{"formula": "Ge2SSe", "sg": "Pmc2_1", "case": "two-dimensional crystal, thickness of 4 layers", "xc": "HSE06@PBE", "remark": "doubtful", "electron affinity (EA) [eV]": 3.28}
{"formula": "IrSi", "sg": "P213", "case": "Mn substituting for Ir, 1 in 16", "xc": "SCAN", "remark": "doubtful: the cell isn't fully relaxed", "calculated HOMO-LUMO gap [eV]": 0.000}